compound; symmetry; case; functional; remark; result
Fe3Zn; R-3m; ferromagnetic; optB86b-vdW; -; "electronic DOS in a window of about ±0.4 eV centered on the Fermi energy 1.072 states/eV per atom; electron spin polarization in an energy window around E_F -42.50 %; max. atomic spin moment m_s 2.522 μ_B"
Sc8Mn3SnN2; Amm2; -; GGA-PBEsol; -; "electronic DOS in a window of about ±0.4 eV centered on the Fermi energy 1.049 states/eV per atom; electron spin polarization in an energy window around E_F -29.70 %; max. atomic spin moment m_s 3.490 μ_B"
Al2W2O7; C2/m; at 2.5 GPa; r²SCAN; -; electronic DOS in a window of about ±0.4 eV centered on the Fermi energy 0.227 states/eV per atom
Pb5ZnSTe5; P3m1; cell parameters taken from Hg5ZnSTe5; r²SCAN+rVV10; -; electronic DOS in a window of about ±0.4 eV centered on the Fermi energy 0.203 states/eV per atom
Mg5Ni6Al; Immm; -; r²SCAN+rVV10; -; electronic DOS in a window of about ±0.4 eV centered on the Fermi energy 0.500 states/eV per atom
AgBiSb2Te4; Cmmm; -; r²SCAN; -; electronic DOS in a window of about ±0.4 eV centered on the Fermi energy 0.427 states/eV per atom
TaVSn2Se8; P-1; -; HSE06; -; "electronic DOS in a window of about ±0.4 eV centered on the Fermi energy 0.152 states/eV per atom; electron spin polarization in an energy window around E_F -1.66 %; max. atomic spin moment m_s 1.887 μ_B"
Sr6TaSe8; Fm-3m; -; LAK; -; electronic DOS in a window of about ±0.4 eV centered on the Fermi energy 0.468 states/eV per atom
Cu2Ni2Al5Si3; Fmm2; -; r²SCAN; doubtful; electronic DOS in a window of about ±0.4 eV centered on the Fermi energy 0.265 states/eV per atom
paramontroseite vanadium dioxide; -; biaxially strained by -2.4% in the (010) plane, cell otherwise fixed; GGA-PBEsol; -; "electronic DOS in a window of about ±0.4 eV centered on the Fermi energy 0.501 states/eV per atom; electron spin polarization in an energy window around E_F 81.56 %; max. atomic spin moment m_s 0.759 μ_B; strain energy 7.010 meV per atom; mean in-plane stress σ_∥ (positive = tensile) -4.778 GPa"
HfMo6P4; P-6m2; -; SG4; -; electronic DOS in a window of about ±0.4 eV centered on the Fermi energy 0.673 states/eV per atom
InB7P6As2; P3m1; (0001) plane strained biaxially by +1.6%; rMS-RPBEl; -; electronic DOS in a window of about ±0.4 eV centered on the Fermi energy 0.113 states/eV per atom